DFT results

Calculations on Sr2Zn5Sn3 (P4mm) with r²SCAN yield a ρλ along the worst axis of 61.6 ×10⁻¹⁶ Ω m².
Calculations on LaRhSb2 (P4/nmm) with r²SCAN+rVV10 yield a ρλ along the worst axis of 35.7 ×10⁻¹⁶ Ω m² and a spin polarisation of the current of 15 %.
Calculations on SrCa7Mn5Ti3O23 (P1) with r²SCAN+U yield a ρλ along the worst axis of 170 ×10⁻¹⁶ Ω m² and a spin polarisation of the current of 100 %.
With r²SCAN, we obtain for Y6CO2N2 (C2/m) a ρλ along the worst axis of 32.9 ×10⁻¹⁶ Ω m².